Computed values

CsRbAg2SSe (No. 6) by PBEsol (remark: doubtful: it relaxed to a cell whose proportions differ from the given one's by over 8%) => average electron effective mass 0.45 m0
SiS2, (010) surface slab, ca. 12 Å thick, outermost sulfur exchanged for tellurium by HSE06 => E_vac − E_CBM 3.69 eV
YbPt2 (Fd-3m), neutral Yb vacancy, 24-atom cell, Yb-rich by PET-OMat-S (machine-learned potential) => ΔE_f 2.05 eV
Ni2V2O7 (No. 12) by PBEsol+U => highest spin magnetic moment among all atomic sites 1.697 μ_B
Hf2ZrTaSe8 (Pm), sheet, 2 layers by HSE06+D3(BJ) => density of states within about 0.2 eV of the Fermi energy 0.195 states/eV per atom
Co2PtNi9 (No. 164) by r2SCAN => B_0 214 GPa
In3AlN4 (Pmm2), neutral N vacancy (next to 4 In), 32-atom cell, from the pure elements by r2SCAN => ΔE_f 1.79 eV
Sn2HgBi2 (No. 2) by PBEsol => B_0 51 GPa